compound	symmetry	system	measured	method	remark	result
HfSn2GeO8	Cmm2	-	-	LMBJ	-	hole effective mass (harmonic mean over directions) 1.984 mₑ
monoclinic Na2AuCuSe2	C2/m, #12	-	-	TASK	doubtful	hole effective mass (harmonic mean over directions) 0.428 mₑ
hexagonal ScAgO2	P63/mmc, #194	-0.5% biaxial strain in the (0001) plane	-	DFT-PBEsol	-	hole effective mass (harmonic mean over directions) 1.395 mₑ; strain-induced change in total energy 0.618 meV/atom; average in-plane normal stress (+ tensile, − compressive) -1.204 GPa
cubic Rb2SrCdCl6	Fm-3m, #225	-	-	DFT-r2SCAN	doubtful: two programs disagree under PBEsol	hole effective mass (harmonic mean over directions) 1.891 mₑ
triclinic NaZnCdAlSe3S	P1, #1	-	-	DFT-PBEsol	doubtful	hole effective mass (harmonic mean over directions) 0.392 mₑ
tetragonal In5P4As	I-4m2, #119	-	-	DFT-r2SCAN	-	hole effective mass (harmonic mean over directions) 0.140 mₑ; isotropic shear modulus μ (Hill approximation) 33.44 GPa; E_Hill 85.84 GPa; c11 118.4 GPa; c12 28.49 GPa
tetragonal Rb2CrH5	P4/mmm, #123	-	-	DFT-PBEsol	not the ground state; doubtful	hole effective mass (harmonic mean over directions) 6.800 mₑ
rhombohedral SnPb3O6	R3, #146	-	-	DFT-r2SCAN	-	hole effective mass (harmonic mean over directions) 1.184 mₑ; isotropic shear modulus μ (Hill approximation) 14.59 GPa; E_Hill 36.98 GPa; largest normal-mode wavenumber at the simulation cell's Brillouin-zone center 559.8 cm-1; Poisson's ratio ν_H in the Hill approximation 0.267; polycrystalline longitudinal sound velocity 2.492 km/s
orthorhombic ScAlO3	Pmc21, #26	-	ScAlO3 (perovskite, Pnma): shear modulus = 140 GPa (isotropic aggregate value), longitudinal speed of sound = 10.08 km/s (isotropic aggregate value)	DFT-PBEsol	-	hole effective mass (harmonic mean over directions) 0.978 mₑ; isotropic shear modulus μ (Hill approximation) 90.06 GPa; E_Hill 234.6 GPa; Poisson's ratio ν_H in the Hill approximation 0.302; polycrystalline longitudinal sound velocity 8.943 km/s
monoclinic BaIn2Te2Se2	C2, #5	-	-	r²SCAN+SOC	-	hole effective mass (harmonic mean over directions) 0.606 mₑ; excess enthalpy over a mechanical mixture of I422 BaIn2Te4 and I422 BaIn2Se4 13.58 meV/atom
orthorhombic K2Cu2SSe	Amm2, #38	-	-	TASK	doubtful	hole effective mass (harmonic mean over directions) 0.671 mₑ
Rb3Cu2I5	Immm	-	-	r²SCAN+rVV10	-	hole effective mass (harmonic mean over directions) 1.018 mₑ
CsKRbBiF6	R3	-	-	PBEsol+D3(BJ)	doubtful	hole effective mass (harmonic mean over directions) 2.891 mₑ
rhombohedral Cd3Be2Se2Te3	R3m, #160	-	-	DFT-PBEsol	-	hole effective mass (harmonic mean over directions) 0.238 mₑ; isotropic shear modulus μ (Hill approximation) 17.53 GPa; E_Hill 47.03 GPa; c11 68.83 GPa; c12 35.64 GPa
double perovskite Ca2LaTaO6	-	-	-	r²SCAN+D3(BJ)-ATM	-	hole effective mass (harmonic mean over directions) 3.144 mₑ
rhombohedral CuSiPS	R3m, #160	-	-	TASK	-	hole effective mass (harmonic mean over directions) 0.577 mₑ
cubic Y3LuNi4Sb4	P-43m, #215	-	-	DFT-r2SCAN	-	hole effective mass (harmonic mean over directions) 0.222 mₑ; largest normal-mode wavenumber at the simulation cell's Brillouin-zone center 209.0 cm-1; excess enthalpy over a mechanical mixture of F-43m YNiSb and F-43m LuNiSb 2.338 meV/atom
rhombohedral Cd3Zn4Se7	R3m, #160	-	-	AK13	-	hole effective mass (harmonic mean over directions) 0.563 mₑ
rhombohedral MgLaLuSiO6	R3, #146	-	-	r²SCAN+D3(BJ)-ATM	doubtful	hole effective mass (harmonic mean over directions) 1.778 mₑ
rhombohedral RaBaSe2	R-3m, #166	-	-	r²SCAN+SOC	-	hole effective mass (harmonic mean over directions) 0.493 mₑ
trigonal SrPbSO6	P312, #149	-	-	r²SCAN+rVV10	-	hole effective mass (harmonic mean over directions) 4.463 mₑ
LiZrRuBi	F-43m	-	-	DFT-PBEsol	-	hole effective mass (harmonic mean over directions) 0.634 mₑ; isotropic shear modulus μ (Hill approximation) 58.48 GPa; E_Hill 152.9 GPa; c11 189.4 GPa; c12 103.8 GPa
tetragonal Fr2CdH4	I4/mmm, #139	-	-	DFT-HSE06	doubtful	hole effective mass (harmonic mean over directions) 1.296 mₑ
trigonal HgZn2SeTe2	P3m1, #156	-	-	TASK	-	hole effective mass (harmonic mean over directions) 0.223 mₑ